Relaxed structures from a DFT study of Co substituting for Si at the (211) twin boundary in C11b MoSi2

They can include metastable forms and reference structures, such as a clean host or a free molecule. Learned potentials proposed many of the starting structures, and made any amorphous part.

A periodic cell (1 Co, 54 Mo and 107 Si atoms), relaxed in r2SCAN with the first 27 atoms held:
162
Lattice="9.3072 3.9741 0 -2.8638 7.9482 0 0 0 25.7905" pbc="T T T"
Si 2.416 1.408 0
Mo 4.375 2.888 0
Si -0.39 4.099 0
Si 6.769 4.099 0
Si 4.564 5.382 0
Mo -0.637 6.862 0
Mo 6.523 6.862 0
Si 1.757 8.073 0
Si 6.712 9.357 0
Si 1.405 5.664 1.226
Si 8.564 5.664 1.226
Si 3.553 9.638 1.226
Mo 1.447 3.079 1.564
Mo 3.594 7.053 1.564
Mo 5.742 11.027 1.564
Si 3.587 4.451 1.991
Si -1.425 8.425 1.991
Si 5.735 8.425 1.991
Si 3.587 4.451 23.8
Si -1.425 8.425 23.8
Si 5.735 8.425 23.8
Mo 1.447 3.079 24.226
Mo 3.594 7.053 24.226
Mo 5.742 11.027 24.226
Si 1.405 5.664 24.564
Si 8.564 5.664 24.564
Si 3.553 9.638 24.564
Si 3.615 1.919 2.452
Si -1.396 5.893 2.451
Si 5.762 5.893 2.452
Mo 5.721 3.321 2.945
Mo 0.71 7.295 2.945
Mo 7.87 7.295 2.943
Si 0.696 4.714 3.429
Si 7.855 4.713 3.428
Si 2.843 8.688 3.432
Si 0.728 2.184 3.851
Si 2.874 6.158 3.854
Si 5.022 10.131 3.852
Mo 2.869 3.579 4.333
Mo -2.144 7.552 4.329
Mo 5.016 7.551 4.332
Si 5.008 4.99 4.84
Si -0.001 8.965 4.838
Si 7.157 8.963 4.835
Si 5.023 2.449 5.264
Si 0.013 6.423 5.262
Si 7.171 6.422 5.259
Mo 0.006 3.843 5.751
Mo 7.165 3.841 5.751
Mo 2.154 7.817 5.756
Si 0.005 1.265 6.221
Si 2.152 5.24 6.231
Si 4.297 9.209 6.226
Si 2.154 2.708 6.699
Si 4.298 6.676 6.702
Si 6.451 10.65 6.69
Mo -0.714 8.074 7.142
Mo 6.446 8.071 7.141
Mo 4.301 4.1 7.153
Si -0.713 5.495 7.653
Si 6.447 5.495 7.65
Si 1.428 9.473 7.657
Si 6.457 2.946 8.08
Si -0.701 2.955 8.079
Si 1.434 6.919 8.095
Mo 1.438 4.363 8.566
Mo 8.599 4.36 8.557
Mo 3.582 8.329 8.58
Si 1.421 1.792 9.061
Si 3.575 5.76 9.091
Si 5.73 9.726 9.055
Si 3.607 3.249 9.515
Si -1.383 7.196 9.482
Si 5.756 7.201 9.486
Mo -1.417 4.618 9.937
Mo 5.762 4.614 9.946
Mo 0.722 8.602 9.942
Si 7.884 6.024 10.456
Si 2.83 9.991 10.466
Si 0.688 6.029 10.58
Si 0.746 3.521 10.936
Si 7.907 3.475 10.9
Si 2.73 7.435 10.906
Mo 0.718 0.879 11.331
Mo 2.855 4.866 11.387
Mo 5.024 8.824 11.354
Si 2.886 2.289 11.672
Si 5.187 6.222 11.698
Si -2.1 6.253 11.659
Si -0.23 2.569 12.895
Si 4.755 3.804 12.894
Mo 7.156 5.029 12.895
Mo -0.124 5.064 12.895
Co 3.546 7.016 12.895
Si -0.247 7.757 12.895
Si 6.918 7.83 12.895
Mo 2.047 9.12 12.895
Si 4.055 10.511 12.896
Si 2.886 2.289 14.119
Si 5.187 6.221 14.093
Si -2.1 6.253 14.132
Mo 2.855 4.866 14.403
Mo 5.024 8.824 14.437
Mo 0.718 0.879 14.46
Si 0.746 3.521 14.855
Si 7.907 3.475 14.891
Si 2.73 7.435 14.884
Si 0.688 6.029 15.21
Si 7.884 6.023 15.334
Si 2.83 9.991 15.324
Mo 5.762 4.614 15.844
Mo 0.722 8.602 15.848
Mo -1.417 4.618 15.854
Si 3.607 3.248 16.276
Si -1.383 7.196 16.309
Si 5.756 7.201 16.304
Si 1.421 1.792 16.729
Si 3.575 5.76 16.7
Si 5.73 9.725 16.736
Mo 1.438 4.363 17.224
Mo 8.599 4.36 17.234
Mo 3.582 8.329 17.211
Si 6.457 2.945 17.71
Si -0.701 2.955 17.712
Si 1.434 6.919 17.696
Si -0.713 5.495 18.137
Si 6.447 5.494 18.14
Si 1.428 9.472 18.133
Mo 4.301 4.099 18.638
Mo -0.714 8.074 18.648
Mo 6.446 8.071 18.649
Si 2.154 2.708 19.091
Si 4.298 6.676 19.088
Si 6.451 10.65 19.101
Si 0.005 1.265 19.569
Si 2.152 5.24 19.559
Si 4.297 9.209 19.565
Mo 0.006 3.843 20.04
Mo 7.165 3.841 20.039
Mo 2.154 7.817 20.034
Si 5.022 2.449 20.526
Si 0.013 6.423 20.529
Si 7.171 6.421 20.531
Si 5.008 4.99 20.95
Si -0.001 8.965 20.952
Si 7.157 8.963 20.955
Mo 2.868 3.579 21.458
Mo -2.144 7.552 21.461
Mo 5.016 7.551 21.459
Si 0.727 2.184 21.939
Si 2.874 6.158 21.936
Si 5.022 10.13 21.938
Si 0.696 4.714 22.361
Si 7.855 4.713 22.362
Si 2.843 8.688 22.358
Mo 5.721 3.321 22.845
Mo 0.71 7.295 22.845
Mo 7.87 7.295 22.846
Si 3.615 1.919 23.338
Si -1.396 5.893 23.339
Si 5.762 5.893 23.338

A periodic cell (1 Co, 54 Mo and 107 Si atoms, net moment 2.6 μB), relaxed in r2SCAN with the first 27 atoms held:
162
Lattice="9.3072 3.9741 0 -2.8638 7.9482 0 0 0 25.7905" pbc="T T T"
Si 2.416 1.408 0
Mo 4.375 2.888 0
Si -0.39 4.099 0
Si 6.769 4.099 0
Si 4.564 5.382 0
Mo -0.637 6.862 0
Mo 6.523 6.862 0
Si 1.757 8.073 0
Si 6.712 9.357 0
Si 1.405 5.664 1.226
Si 8.564 5.664 1.226
Si 3.553 9.638 1.226
Mo 1.447 3.079 1.564
Mo 3.594 7.053 1.564
Mo 5.742 11.027 1.564
Si 3.587 4.451 1.991
Si -1.425 8.425 1.991
Si 5.735 8.425 1.991
Si 3.587 4.451 23.8
Si -1.425 8.425 23.8
Si 5.735 8.425 23.8
Mo 1.447 3.079 24.226
Mo 3.594 7.053 24.226
Mo 5.742 11.027 24.226
Si 1.405 5.664 24.564
Si 8.564 5.664 24.564
Si 3.553 9.638 24.564
Si 3.615 1.919 2.448
Si -1.396 5.893 2.447
Si 5.762 5.894 2.449
Mo 5.72 3.321 2.943
Mo 0.709 7.295 2.942
Mo 7.869 7.295 2.941
Si 0.695 4.714 3.426
Si 7.853 4.714 3.426
Si 2.842 8.687 3.427
Si 0.726 2.184 3.849
Si 2.874 6.158 3.849
Si 5.021 10.131 3.849
Mo 2.867 3.579 4.328
Mo -2.144 7.553 4.328
Mo 5.015 7.553 4.329
Si 5.007 4.99 4.834
Si -0.002 8.965 4.832
Si 7.156 8.964 4.831
Si 5.022 2.449 5.257
Si 0.012 6.423 5.255
Si 7.17 6.423 5.255
Mo 0.004 3.844 5.747
Mo 7.164 3.842 5.747
Mo 2.153 7.817 5.751
Si 0.001 1.266 6.215
Si 2.15 5.239 6.221
Si 4.296 9.212 6.221
Si 2.152 2.708 6.689
Si 4.298 6.678 6.69
Si 6.448 10.652 6.682
Mo 4.298 4.099 7.144
Mo -0.712 8.075 7.142
Mo 6.443 8.074 7.14
Si -0.714 5.495 7.647
Si 6.437 5.496 7.644
Si 1.431 9.47 7.647
Si -0.707 2.958 8.075
Si 6.453 2.952 8.073
Si 1.443 6.923 8.082
Mo 8.589 4.364 8.547
Mo 1.438 4.363 8.558
Mo 3.581 8.337 8.57
Si 1.425 1.791 9.041
Si 3.569 5.756 9.068
Si 5.728 9.736 9.05
Si 3.602 3.227 9.493
Si -1.405 7.204 9.468
Si 5.757 7.206 9.479
Mo -1.421 4.627 9.943
Mo 5.74 4.62 9.944
Mo 0.728 8.584 9.952
Si 7.841 6.027 10.448
Si 0.679 6.031 10.502
Si 2.839 9.997 10.461
Si 0.718 3.48 10.91
Si 7.887 3.492 10.896
Si 2.888 7.461 10.944
Mo 0.662 0.905 11.294
Mo 5.031 8.844 11.331
Mo 2.856 4.851 11.35
Si 2.893 2.224 11.683
Si 5.054 6.245 11.67
Si -2.028 6.299 11.68
Si -0.28 2.552 12.895
Si 4.682 3.795 12.895
Mo -0.087 4.985 12.895
Mo 7.07 5.058 12.895
Si 1.751 6.593 12.895
Si 6.861 7.834 12.895
Co -0.318 7.918 12.895
Mo 2.17 9.065 12.895
Si 4.077 10.524 12.895
Si 2.892 2.223 14.108
Si 5.054 6.244 14.121
Si -2.028 6.299 14.111
Mo 2.855 4.85 14.44
Mo 0.661 0.905 14.497
Mo 5.03 8.844 14.459
Si 2.888 7.461 14.846
Si 0.717 3.479 14.881
Si 7.887 3.492 14.895
Si 0.679 6.03 15.289
Si 7.841 6.026 15.343
Si 2.839 9.996 15.33
Mo -1.422 4.627 15.848
Mo 5.739 4.62 15.846
Mo 0.727 8.583 15.839
Si 3.602 3.226 16.298
Si -1.406 7.203 16.323
Si 5.757 7.205 16.312
Si 1.425 1.791 16.75
Si 3.568 5.755 16.722
Si 5.728 9.736 16.74
Mo 1.438 4.363 17.232
Mo 8.589 4.364 17.244
Mo 3.58 8.336 17.221
Si -0.707 2.958 17.715
Si 6.452 2.951 17.717
Si 1.443 6.922 17.709
Si -0.714 5.495 18.143
Si 6.437 5.496 18.146
Si 1.431 9.469 18.143
Mo 4.297 4.099 18.646
Mo -0.712 8.075 18.649
Mo 6.443 8.074 18.65
Si 2.152 2.707 19.102
Si 4.298 6.678 19.1
Si 6.448 10.652 19.108
Si 0.001 1.266 19.575
Si 2.15 5.239 19.57
Si 4.296 9.211 19.569
Mo 0.004 3.844 20.043
Mo 7.163 3.842 20.043
Mo 2.153 7.816 20.039
Si 5.021 2.449 20.533
Si 0.012 6.423 20.536
Si 7.17 6.423 20.535
Si 5.007 4.99 20.957
Si -0.002 8.965 20.958
Si 7.156 8.963 20.959
Mo 2.868 3.579 21.462
Mo -2.144 7.553 21.463
Mo 5.015 7.553 21.462
Si 0.726 2.184 21.942
Si 2.874 6.158 21.941
Si 5.021 10.131 21.941
Si 0.695 4.714 22.364
Si 7.853 4.713 22.364
Si 2.842 8.687 22.363
Mo 5.721 3.321 22.847
Mo 0.709 7.295 22.848
Mo 7.868 7.295 22.848
Si 3.615 1.919 23.342
Si -1.396 5.893 23.343
Si 5.762 5.893 23.341

A periodic cell (1 Co, 54 Mo and 107 Si atoms), relaxed in r2SCAN with the first 27 atoms held:
162
Lattice="9.3072 3.9741 0 -2.8638 7.9482 0 0 0 25.7905" pbc="T T T"
Si 2.416 1.408 0
Mo 4.375 2.888 0
Si -0.39 4.099 0
Si 6.769 4.099 0
Si 4.564 5.382 0
Mo -0.637 6.862 0
Mo 6.523 6.862 0
Si 1.757 8.073 0
Si 6.712 9.357 0
Si 1.405 5.664 1.226
Si 8.564 5.664 1.226
Si 3.553 9.638 1.226
Mo 1.447 3.079 1.564
Mo 3.594 7.053 1.564
Mo 5.742 11.027 1.564
Si 3.587 4.451 1.991
Si -1.425 8.425 1.991
Si 5.735 8.425 1.991
Si 3.587 4.451 23.8
Si -1.425 8.425 23.8
Si 5.735 8.425 23.8
Mo 1.447 3.079 24.226
Mo 3.594 7.053 24.226
Mo 5.742 11.027 24.226
Si 1.405 5.664 24.564
Si 8.564 5.664 24.564
Si 3.553 9.638 24.564
Si 3.619 1.917 2.449
Si -1.394 5.89 2.448
Si 5.764 5.891 2.452
Mo 5.725 3.32 2.94
Mo 0.714 7.294 2.936
Mo 7.873 7.293 2.938
Si 0.701 4.712 3.426
Si 7.858 4.712 3.428
Si 2.85 8.687 3.429
Si 0.733 2.179 3.849
Si 2.88 6.154 3.853
Si 5.026 10.127 3.853
Mo 2.876 3.573 4.324
Mo -2.136 7.547 4.323
Mo 5.022 7.548 4.324
Si 5.016 4.985 4.838
Si 0.008 8.957 4.83
Si 7.162 8.958 4.832
Si 5.031 2.445 5.264
Si 0.023 6.416 5.253
Si 7.178 6.416 5.258
Mo 0.017 3.835 5.738
Mo 7.175 3.838 5.742
Mo 2.158 7.81 5.739
Si 0.015 1.258 6.217
Si 2.162 5.236 6.227
Si 4.301 9.206 6.238
Si 2.172 2.687 6.673
Si 4.311 6.662 6.693
Si 6.458 10.645 6.683
Mo 4.306 4.098 7.146
Mo -0.7 8.062 7.13
Mo 6.464 8.062 7.136
Si -0.704 5.488 7.624
Si 6.446 5.489 7.654
Si 1.446 9.465 7.659
Si -0.692 2.938 8.066
Si 6.463 2.938 8.082
Si 1.501 6.941 8.086
Mo 1.445 4.333 8.536
Mo 3.616 8.343 8.51
Mo 8.616 4.364 8.555
Si 5.732 9.721 9.041
Si 1.469 1.772 9.064
Si 3.568 5.785 9.142
Si 3.643 3.227 9.506
Si -1.412 7.2 9.474
Si 5.715 7.203 9.488
Mo -1.406 4.61 9.924
Mo 5.779 4.588 9.947
Mo 0.711 8.575 9.942
Si 0.682 5.956 10.238
Si 7.86 6.019 10.442
Si 2.861 9.881 10.436
Si 0.738 3.489 10.916
Si 7.897 3.474 10.887
Mo 0.718 0.879 11.348
Mo 2.85 4.81 11.381
Mo 5.055 8.841 11.362
Si 5.095 6.234 11.645
Si 2.898 2.283 11.659
Si -2.12 6.235 11.651
Si 1.6 6.905 12.075
Si -0.245 2.584 12.893
Si 4.746 3.844 12.887
Mo 7.141 5.045 12.9
Mo -0.102 5.089 12.906
Co 3.553 7.081 12.925
Si 6.892 7.821 12.886
Si 4.05 10.524 12.87
Si -0.387 7.841 13.026
Mo 2.029 9.173 12.965
Si 2.881 2.328 14.137
Si 5.18 6.22 14.08
Si -2.135 6.251 14.138
Mo 2.829 4.887 14.421
Mo 5.005 8.84 14.441
Mo 0.687 0.905 14.483
Si 0.726 3.539 14.86
Si 7.878 3.494 14.888
Si 2.75 7.461 14.935
Si 0.678 6.044 15.266
Si 7.854 6.044 15.349
Si 2.818 10.023 15.336
Mo -1.429 4.636 15.858
Mo 5.749 4.636 15.861
Mo 0.703 8.614 15.854
Si 3.591 3.27 16.292
Si -1.407 7.212 16.325
Si 5.741 7.216 16.308
Si 1.409 1.809 16.744
Si 3.569 5.773 16.717
Si 5.714 9.739 16.746
Mo 1.425 4.38 17.232
Mo 8.585 4.374 17.24
Mo 3.57 8.346 17.223
Si -0.713 2.969 17.721
Si 6.446 2.961 17.721
Si 1.422 6.936 17.712
Si -0.726 5.506 18.148
Si 1.416 9.484 18.145
Si 6.436 5.509 18.151
Mo 4.29 4.11 18.647
Mo -0.724 8.086 18.656
Mo 6.435 8.084 18.654
Si 2.145 2.718 19.103
Si 4.289 6.687 19.099
Si 6.441 10.662 19.108
Si -0.005 1.275 19.576
Si 2.143 5.249 19.568
Si 4.29 9.22 19.576
Mo -0.002 3.852 20.045
Mo 7.157 3.851 20.046
Mo 2.147 7.826 20.04
Si 5.016 2.457 20.533
Si 0.006 6.431 20.536
Si 7.164 6.43 20.538
Si 5.003 4.997 20.959
Si -0.008 8.972 20.96
Si 7.151 8.971 20.961
Mo 2.864 3.585 21.462
Mo -2.149 7.558 21.465
Mo 5.011 7.558 21.462
Si 0.723 2.189 21.943
Si 2.87 6.163 21.941
Si 5.018 10.136 21.943
Si 0.692 4.718 22.366
Si 7.851 4.718 22.366
Si 2.839 8.692 22.364
Mo 5.719 3.324 22.849
Mo 0.708 7.299 22.848
Mo 7.867 7.299 22.849
Si 3.614 1.922 23.343
Si -1.397 5.896 23.344
Si 5.761 5.896 23.343

A periodic cell (54 Mo and 108 Si atoms), relaxed in r2SCAN with the first 27 atoms held:
162
Lattice="9.3072 3.9741 0 -2.8638 7.9482 0 0 0 25.7905" pbc="T T T"
Si 2.416 1.408 0
Mo 4.375 2.888 0
Si -0.39 4.099 0
Si 6.769 4.099 0
Si 4.564 5.382 0
Mo -0.637 6.862 0
Mo 6.523 6.862 0
Si 1.757 8.073 0
Si 6.712 9.357 0
Si 1.405 5.664 1.226
Si 8.564 5.664 1.226
Si 3.553 9.638 1.226
Mo 1.447 3.079 1.564
Mo 3.594 7.053 1.564
Mo 5.742 11.027 1.564
Si 3.587 4.451 1.991
Si -1.425 8.425 1.991
Si 5.735 8.425 1.991
Si 3.587 4.451 23.8
Si -1.425 8.425 23.8
Si 5.735 8.425 23.8
Mo 1.447 3.079 24.226
Mo 3.594 7.053 24.226
Mo 5.742 11.027 24.226
Si 1.405 5.664 24.564
Si 8.564 5.664 24.564
Si 3.553 9.638 24.564
Si 3.618 1.916 2.442
Si -1.395 5.889 2.441
Si 5.763 5.89 2.445
Mo 5.722 3.318 2.939
Mo 0.711 7.292 2.933
Mo 7.869 7.291 2.936
Si 0.697 4.709 3.419
Si 7.855 4.709 3.422
Si 2.846 8.685 3.422
Si 0.728 2.177 3.842
Si 2.877 6.153 3.845
Si 5.022 10.125 3.847
Mo 2.872 3.571 4.319
Mo -2.141 7.544 4.32
Mo 5.018 7.546 4.322
Si 5.012 4.982 4.828
Si 0.003 8.954 4.819
Si 7.158 8.954 4.82
Si 0.018 6.415 5.243
Si 7.172 6.413 5.249
Si 5.027 2.444 5.254
Mo 0.01 3.831 5.73
Mo 7.171 3.835 5.739
Mo 2.153 7.807 5.731
Si 0.009 1.252 6.207
Si 2.157 5.229 6.21
Si 4.295 9.201 6.228
Si 2.167 2.681 6.657
Si 4.304 6.658 6.679
Si 6.451 10.642 6.669
Mo 4.3 4.095 7.141
Mo -0.707 8.06 7.126
Mo 6.457 8.058 7.131
Si -0.718 5.481 7.605
Si 6.439 5.479 7.642
Si 1.439 9.463 7.643
Si -0.701 2.931 8.045
Si 1.501 6.945 8.049
Si 6.456 2.934 8.064
Mo 1.438 4.318 8.513
Mo 3.61 8.342 8.506
Mo 8.607 4.356 8.554
Si 5.724 9.72 9.034
Si 1.455 1.77 9.054
Si 3.558 5.784 9.138
Si 5.701 7.204 9.445
Si 3.625 3.227 9.488
Si -1.435 7.206 9.467
Mo -1.421 4.599 9.917
Mo 5.765 4.575 9.944
Mo 0.699 8.577 9.935
Si 0.636 5.93 10.126
Si 7.882 6.006 10.425
Si 2.867 9.872 10.43
Si 0.724 3.488 10.906
Si 7.891 3.464 10.889
Mo 0.71 0.88 11.355
Mo 2.812 4.845 11.356
Mo 5.055 8.834 11.357
Si 5.301 6.251 11.617
Si 2.873 2.287 11.661
Si -2.125 6.233 11.655
Si 1.403 6.986 11.9
Si 3.481 6.971 12.783
Si -0.234 2.584 12.899
Si 4.696 3.841 12.862
Mo -0.094 5.095 12.911
Mo 7.136 5.059 12.912
Si 6.918 7.866 12.92
Si 4.041 10.529 12.882
Mo 2.058 9.095 12.962
Si -0.374 7.835 13.186
Si 2.879 2.347 14.12
Si 5.242 6.244 14.146
Si -2.161 6.258 14.146
Mo 0.666 0.921 14.503
Mo 2.866 4.915 14.457
Mo 4.992 8.845 14.468
Si 0.726 3.547 14.878
Si 7.862 3.498 14.907
Si 2.732 7.461 14.999
Si 0.669 6.051 15.25
Si 7.85 6.05 15.373
Si 2.831 10.021 15.359
Mo 0.689 8.621 15.83
Mo -1.429 4.642 15.856
Mo 5.745 4.636 15.882
Si 3.589 3.277 16.302
Si -1.417 7.216 16.346
Si 5.739 7.228 16.349
Si 1.404 1.817 16.758
Si 3.578 5.776 16.752
Si 5.716 9.749 16.761
Mo 1.423 4.39 17.234
Mo 8.585 4.378 17.25
Mo 3.569 8.357 17.239
Si -0.716 2.977 17.736
Si 6.444 2.967 17.744
Si 1.417 6.944 17.721
Si -0.726 5.51 18.158
Si 6.437 5.51 18.169
Si 1.411 9.489 18.159
Mo 4.288 4.114 18.655
Mo -0.723 8.093 18.656
Mo 6.435 8.091 18.662
Si 2.142 2.726 19.111
Si 4.291 6.692 19.121
Si 6.441 10.668 19.122
Si -0.005 1.279 19.588
Si 2.142 5.254 19.58
Si 4.29 9.225 19.594
Mo -0.002 3.858 20.048
Mo 2.146 7.83 20.044
Mo 7.158 3.855 20.053
Si 5.015 2.461 20.544
Si 0.005 6.436 20.544
Si 7.165 6.435 20.549
Si 5.003 4.998 20.97
Si -0.009 8.975 20.968
Si 7.153 8.974 20.973
Mo 2.862 3.588 21.465
Mo -2.149 7.562 21.466
Mo 5.011 7.561 21.467
Si 0.723 2.192 21.949
Si 2.869 6.165 21.948
Si 5.018 10.139 21.951
Si 0.691 4.72 22.371
Si 7.85 4.719 22.374
Si 2.837 8.693 22.37
Mo 5.718 3.325 22.851
Mo 0.707 7.3 22.85
Mo 7.867 7.3 22.852
Si 3.614 1.923 23.35
Si -1.396 5.897 23.352
Si 5.762 5.897 23.352

A periodic cell (1 Co, 54 Mo and 107 Si atoms), relaxed in r2SCAN with the first 27 atoms held:
162
Lattice="9.3072 3.9741 0 -2.8638 7.9482 0 0 0 25.7905" pbc="T T T"
Si 2.416 1.408 0
Mo 4.375 2.888 0
Si -0.39 4.099 0
Si 6.769 4.099 0
Si 4.564 5.382 0
Mo -0.637 6.862 0
Mo 6.523 6.862 0
Si 1.757 8.073 0
Si 6.712 9.357 0
Si 1.405 5.664 1.226
Si 8.564 5.664 1.226
Si 3.553 9.638 1.226
Mo 1.447 3.079 1.564
Mo 3.594 7.053 1.564
Mo 5.742 11.027 1.564
Si 3.587 4.451 1.991
Si -1.425 8.425 1.991
Si 5.735 8.425 1.991
Si 3.587 4.451 23.8
Si -1.425 8.425 23.8
Si 5.735 8.425 23.8
Mo 1.447 3.079 24.226
Mo 3.594 7.053 24.226
Mo 5.742 11.027 24.226
Si 1.405 5.664 24.564
Si 8.564 5.664 24.564
Si 3.553 9.638 24.564
Si 3.608 1.92 2.454
Si -1.402 5.893 2.451
Si 5.755 5.893 2.455
Mo 5.713 3.32 2.944
Mo 0.702 7.295 2.942
Mo 7.86 7.294 2.942
Si 0.686 4.715 3.428
Si 7.844 4.713 3.429
Si 2.833 8.689 3.431
Si 0.716 2.184 3.85
Si 2.863 6.159 3.851
Si 5.01 10.131 3.851
Mo 2.855 3.58 4.331
Mo -2.157 7.553 4.327
Mo 5.001 7.552 4.331
Si 4.988 4.989 4.846
Si -0.019 8.967 4.839
Si 7.142 8.964 4.834
Si 5.004 2.449 5.262
Si -0.004 6.425 5.261
Si 7.153 6.421 5.257
Mo -0.015 3.844 5.744
Mo 7.143 3.843 5.75
Mo 2.132 7.82 5.751
Si -0.018 1.266 6.22
Si 2.129 5.246 6.222
Si 4.275 9.217 6.225
Si 2.128 2.704 6.703
Si 4.272 6.682 6.697
Si 6.425 10.652 6.684
Mo -0.745 8.076 7.14
Mo 6.421 8.073 7.14
Mo 4.271 4.098 7.159
Si -0.741 5.499 7.643
Si 6.41 5.491 7.643
Si 1.404 9.477 7.657
Si -0.727 2.952 8.068
Si 6.413 2.953 8.1
Si 1.404 6.951 8.12
Mo 1.401 4.367 8.542
Mo 8.556 4.362 8.55
Mo 3.563 8.342 8.559
Si 3.537 5.747 9.047
Si 5.694 9.734 9.043
Si 1.427 1.78 9.091
Si -1.445 7.216 9.479
Si 5.723 7.2 9.479
Si 3.518 3.195 9.584
Mo -1.449 4.61 9.935
Mo 0.705 8.562 9.943
Mo 5.696 4.613 9.983
Si 7.814 6.023 10.415
Si 0.645 6.042 10.456
Si 2.741 9.993 10.512
Si 0.729 3.475 10.824
Si 7.853 3.494 10.902
Si 2.85 7.454 10.896
Mo 0.614 0.885 11.333
Mo 2.806 4.91 11.349
Mo 4.987 8.844 11.314
Si -2.146 6.282 11.647
Si 4.984 6.261 11.671
Si 4.666 3.704 12.645
Si -0.209 7.957 12.56
Si 6.771 7.902 12.848
Si -0.537 2.614 12.868
Co 1.513 3.075 12.874
Mo 7.009 5.031 12.885
Mo -0.152 5.173 12.871
Si 1.86 6.564 12.918
Mo 2.224 8.976 12.926
Si 4.083 10.506 12.915
Si 3.117 2.131 13.921
Si 5.065 6.225 14.13
Si -2.069 6.288 14.127
Mo 0.728 0.898 14.402
Mo 2.906 4.844 14.397
Mo 5.055 8.831 14.471
Si 0.718 3.494 14.922
Si 7.92 3.503 14.87
Si 2.93 7.444 14.877
Si 0.727 6.029 15.311
Si 7.889 6.013 15.341
Si 2.882 9.996 15.332
Mo -1.379 4.622 15.85
Mo 5.782 4.623 15.861
Mo 0.783 8.595 15.861
Si 3.635 3.212 16.242
Si -1.362 7.227 16.275
Si 5.799 7.198 16.306
Si 1.477 1.782 16.701
Si 3.61 5.74 16.727
Si 5.759 9.738 16.738
Mo 1.472 4.358 17.211
Mo 8.632 4.365 17.221
Mo 3.621 8.334 17.225
Si -0.676 2.953 17.715
Si 6.484 2.951 17.713
Si 1.476 6.924 17.706
Si -0.689 5.499 18.132
Si 6.469 5.494 18.142
Si 1.459 9.474 18.131
Mo 4.323 4.096 18.643
Mo -0.687 8.071 18.643
Mo 6.473 8.074 18.648
Si 2.178 2.703 19.088
Si 4.325 6.676 19.096
Si 6.476 10.653 19.099
Si 0.029 1.263 19.564
Si 2.175 5.236 19.566
Si 4.321 9.211 19.568
Mo 0.028 3.843 20.034
Mo 7.188 3.842 20.038
Mo 2.174 7.816 20.037
Si 5.04 2.448 20.529
Si 0.03 6.424 20.527
Si 7.19 6.422 20.531
Si 5.024 4.988 20.95
Si 0.014 8.963 20.951
Si 7.174 8.964 20.955
Mo 2.881 3.577 21.459
Mo -2.129 7.552 21.461
Mo 5.029 7.551 21.46
Si 0.739 2.184 21.937
Si 2.886 6.157 21.937
Si 5.034 10.131 21.938
Si 0.705 4.714 22.36
Si 7.865 4.714 22.361
Si 2.853 8.688 22.36
Mo 5.73 3.322 22.846
Mo 0.718 7.296 22.846
Mo 7.878 7.296 22.846
Si 3.621 1.919 23.34
Si -1.39 5.893 23.341
Si 5.769 5.893 23.341
